First-principles data

When B2 WMo is calculated with PET-OMat-S (machine-learned potential), the total-energy difference E − E_Ama2 is -105.7 meV per atom.
When low cristobalite (SiO$_{2}$) is calculated with non-SCC DFTB (tight binding), the total-energy difference E − E_Ama2 is 0.300 meV per atom.